Computed values

At the RPBE//rev-vdW-DF2 level, SiHCl3(ads) → SiCl3(ads) + H(ads) on the Ru(0001) surface (remark: it probably has a faster way to split; the saddle is mainly another motion than the bond's breaking; the top lies below the separated reactants or products) shows an apparent activation energy relative to the gas-phase reactant of 0.51 eV.